DFT results

interstitial H at the Σ11 (113)[1-10] STGB in CaF2-type CoSi₂ (one solute atom per 0.94 nm²) was studied in DFT (r2SCAN) (remark: not checked against measurements), where its interstitial segregation energy from bulk CoSi₂ at the lowest-energy segregation site (negative if exothermic) equals -0.51 eV. Within DFT (r2SCAN), interstitial B at the Si-terminated CoSi₂(111)–Ta-terminated WC-type TaN(0001) coincidence boundary (one solute atom per 0.86 nm², matched at 7:12 surface cells, rotated by 10.9°, TaN strained by -2.2% and -2.2%) (remark: not checked against measurements; an idealized interface, with no sites tried inside the TaN) is found to have an interstitial segregation energy from bulk CoSi₂ at the lowest-energy segregation site (negative if exothermic) of -2.63 eV. interstitial F at the coincidence interface of Si-terminated CoSi2(111) with β-Si3N4(0001) (one solute atom per 0.49 nm², matched at 4:1 surface cells, rotated by 0°, Si3N4 strained by -1.2% and -1.2%) was studied in DFT (PBEsol) (remark: not checked against measurements; an idealized interface, with no sites tried inside the Si3N4), where its interstitial segregation energy from bulk CoSi₂ at the lowest-energy segregation site (negative if exothermic) equals -2.80 eV. an interstitial H atom at the Ru(0001)/CoSi₂(111) coincidence interface with Si termination on the CoSi₂ side (one solute atom per 0.86 nm², matched at 7:13 surface cells, rotated by 5.2°, Ru strained by 2% and 2%) was studied in DFT (PBEsol) (remark: not checked against measurements; an idealized interface, with no sites tried inside the Ru), where its interstitial segregation energy from bulk CoSi₂ at the lowest-energy segregation site (negative if exothermic) equals -0.89 eV. Within rev-vdW-DF2, interstitial O at the coincidence interface of Si-terminated CoSi2(111) with two sheets of graphene (one solute atom per 1.10 nm², matched at 3:7 surface cells, rotated by 10.9°, graphene strained by 0.1% and 0.1%) (remark: not checked against measurements; an idealized interface, with no sites tried inside the graphene) is found to have an interstitial segregation energy from bulk CoSi₂ at the lowest-energy segregation site (negative if exothermic) of -1.36 eV.